Calculated properties

With MN15-L, we obtain for monoclinic Ca$_{2}$O$_{2}$Cl$_{3}$ (No. 12) (-3% [100] uniaxial strain, lateral dimensions fixed) a mean density of states in a window of roughly ±0.2 eV centred on E$_{F}$ of 0.572 states/eV per atom.
With MN15-L, we obtain for InBiSe2 (R3m) a calculated VBM–CBM gap of 0.8 eV.
With DFT (PBEsol), we obtain for orthorhombic Ga$_{5}$AlN$_{6}$ (No. 65) (-2% biaxial strain parallel to (001)) a static ε$_{r}$ of 68.
Calculations on RbKPb2S3 (Cm) with r2SCAN meta-GGA yield a volume per atom of 33 Å³/atom.
Calculations on rhombohedral SnPb$_{3}$SeTe$_{3}$ (No. 160) with DFT-LDA yield a heat of formation of -0.4 eV/atom.
With MS1, we obtain for cubic Ta$_{6}$NiPt (No. 200) a heat of formation of -0.3 eV/atom.
Calculations on CdZnSi2As4 (I-4) with HSE06 hybrid DFT yield a cell length a of 5.769 Å, a lattice constant c of 10.98 Å, a D$_{calc}$ of 4.852 g/cm3, a mean nearest-neighbour distance of 2.412 Å, a shortest Zn–neighbor distance in the first coordination shell of 2.498 Å and a maximum first-shell bond length around zinc of 2.498 Å.
With PET-OMAD-S (machine-learned potential), we obtain for orthorhombic TaW$_{2}$Mo (No. 71) a B$_{0}$ of 259 GPa.
Calculations on tetragonal Sr$_{2}$PdAuN (No. 123) with DFT (PBEsol) yield a wavenumber of the lowest-lying optical phonon at the Brillouin zone centre (negative if imaginary) of -95.22 cm^-1.
With r2SCAN meta-GGA, we obtain for orthorhombic W$_{2}$Mo (No. 65) a cell length a of 4.473 Å, a unit cell dimension b of 13.42 Å, a lattice constant c of 3.162 Å, a D$_{calc}$ of 16.23 g/cm3 and a mean nearest-neighbour distance of 2.737 Å.
With HSE06 hybrid DFT, we obtain for orthorhombic InAl$_{3}$P$_{2}$Sb$_{2}$ (No. 38) a D$_{calc}$ of 4.022 g/cm3, a mean nearest-neighbour distance of 2.501 Å, a cell length a of 4.162 Å, a unit cell dimension b of 8.389 Å, a lattice constant c of 11.85 Å and an avg. distance from Sb to its 4 NNs of 2.659 Å.
Calculations on hexagonal CsY$_{2}$TlSe$_{4}$ (No. 187) (+0.5% uniaxial deformation along [0001]) with DFT (PBEsol) yield a static ε$_{r}$ of 16.